zinc-blende AlAs (F-43m) (+4.5% shear strain between [001] and [110]) was studied in PBEsol+SOC, where its energy difference ΔE with respect to the unstrained lattice equals 7.430 meV atom⁻¹ and its shear stress component equals 2.308 GPa.
Within rigid-ion Morse (force field), B1 SrO (uniaxially strained by -0.8% along [111]) is found to have an energy difference ΔE with respect to the unstrained lattice of 0.255 meV atom⁻¹ and an applied uniaxial stress (σ > 0 for tension) of -0.593 GPa.
PoGa2S4 (I4/m) (biaxially strained by +2.4% in the (001) plane) was studied in vdW-DF-cx, where its energy difference ΔE with respect to the unstrained lattice equals 3.245 meV atom⁻¹ and its mean biaxial stress (tension positive) equals 1.023 GPa.
beta-MoSi2 (P6222) (under biaxial strain of +2.4% in the (10-10) plane, other dimensions fixed) was studied in r²SCAN, where its energy difference ΔE with respect to the unstrained lattice equals 25.58 meV atom⁻¹ and its mean biaxial stress (tension positive) equals 12.10 GPa.